Computed values

Compound	Case	Functional	Remark	C 1s binding energy shift relative to the average inside the 4H-SiC [eV]
model 4 of SiO2 on polar 4H-SiC surfaces	C atom (bonded to 4 Si at 1.87 to 1.92 Å; 0.7 Å into the 4H-SiC from the interface at the C face (000-1) of 4H-SiC) in a stack	HSE06 ΔSCF	atoms' shifts narrowly missed their lab check; one small model of the interface	0.41